Calculations on Ga2GeS (space group No. 122) (calculated at 300 K) with r2SCAN yield a cubic forces at classical thermal displacements percent of harmonic of 18, a four phonon percent of heat carrying phonons scattering of 8 and a tunnelling percent of conductivity of 2. With r2SCAN, we obtain for Zr3Ni4Bi2Sb2 (space group No. 121) an elastic constant (C11) of 209 GPa, an elastic constant (C12) of 65.3 GPa, an elastic constant (C13) of 61.8 GPa, an elastic constant (C33) of 198 GPa, an elastic constant (C44) of 56.2 GPa and an elastic constant (C66) of 63.1 GPa. Calculations on theta-CuAl2 (space group No. 140) (calculated at 300 K) with r2SCAN (remark: metallic, and in good metals electrons carry most of the heat; the lattice part leaves out scattering by electrons, so may be too high) yield an electronic thermal conductivity by Wiedemann Franz at 300 K of 130 W/(m K), a lattice thermal conductivity of 5.8 W/(m K), an isotopically pure lattice thermal conductivity of 5.8 W/(m K), a lattice thermal conductivity in 100 nm grains of 4.0 W/(m K), a lattice thermal diffusivity of 2.2 mm²/s, an isochoric heat capacity of 2.62 MJ/(m³ K) and a heat capacity weighted anharmonic linewidth percent of frequency of 2.2. Calculations on Ba4SrO5 (space group No. 87) with r2SCAN yield a percent change of axes for 1 percent of volume (a) of 0.33 and a percent change of axes for 1 percent of volume (c) of 0.34. With r2SCAN, we obtain for Mg2SiO4 (space group No. 70) a rms displacement along one axis at 298 K (Mg) of 0.094 Å, a rms displacement along one axis at 298 K (Si) of 0.062 Å and a rms displacement along one axis at 298 K (O) of 0.083 Å. Calculations on Cd2Sn2SbP3 (space group No. 5) with r2SCAN + SOC (remark: The undoped crystal's own electrons and holes change the coefficient by 10 μV/K or more up to 10¹⁸ per cm³ at 600 K and up to 10¹⁹ at 900 K, and the second set's often at heavier doping and lower temperature too. Those values, of which some even have their sign reversed, hang on the gap, and on giving electrons and holes the same relaxation time. r2SCAN usually makes a gap too narrow. HSE06 gives these bands a gap of 0.79 eV) yield a undoped conductivity over relaxation time (best conducting, 300 K) of 0.00020 ×10¹⁸ per Ω m s, a undoped conductivity over relaxation time (best conducting, 600 K) of 0.043 ×10¹⁸ per Ω m s, a undoped conductivity over relaxation time (best conducting, 900 K) of 0.33 ×10¹⁸ per Ω m s, a undoped conductivity over relaxation time (second, 300 K) of 0.00017 ×10¹⁸ per Ω m s, a undoped conductivity over relaxation time (second, 600 K) of 0.038 ×10¹⁸ per Ω m s and a undoped conductivity over relaxation time (second, 900 K) of 0.29 ×10¹⁸ per Ω m s. Calculations on cubic RbPbCl3 with HSE06 yield an electronic permittivity of 3.42, a refractive index of 1.85, a birefringence of 0.000, a reflectance below the gap of 0.089 and an electronic polarisability of 18.8 Å³ per formula unit. Calculations on Na2GeTeO6 (space group No. 163) (calculated at 300 K) with r2SCAN yield a lattice thermal conductivity within one 100 nm grain (a) of 7.2 W/(m K), a lattice thermal conductivity within one 100 nm grain (b) of 7.2 W/(m K) and a lattice thermal conductivity within one 100 nm grain (c) of 2.2 W/(m K).